DFT results

- an interstitial O2 molecule in amorphous InGaZnO4 of low density (5.24 g/cm³): DD-PBE0 (remark: a learned potential made the glass; not checked against measurements, and a related check on crystals missed) standard deviation over sites beside voids of the transition level (0/-2) 0.18 eV, standard deviation over sites beside voids of the transition level (0/-1) 0.27 eV, standard deviation over sites beside voids of the transition level (-1/-2) 0.32 eV
- interstitial O2 in amorphous In-Zn-O (In:Zn = 1:5): r2SCAN (remark: a learned potential made the glass; not checked against measurements, and a related check on crystals missed) standard deviation over sites beside voids of the transition level (-1/-2) 0.40 eV
- interstitial O2 molecule in 1:1:2 amorphous In-Ga-Zn oxide (ratio In:Ga:Zn): HISS (remark: a learned potential made the glass; not checked against measurements, and a related check on crystals missed) standard deviation over sites beside voids of the transition level (0/-2) 0.27 eV, standard deviation over sites beside voids of the transition level (0/-1) 0.25 eV, standard deviation over sites beside voids of the transition level (-1/-2) 0.48 eV
- an interstitial O2 molecule in amorphous In-Ga-Zn oxide (In:Ga:Zn = 5:1:3): DD-PBE0 (remark: a learned potential made the glass; not checked against measurements, and a related check on crystals missed) standard deviation over sites beside voids of the transition level (0/-1) 0.33 eV, standard deviation over sites beside voids of the transition level (-1/-2) 0.30 eV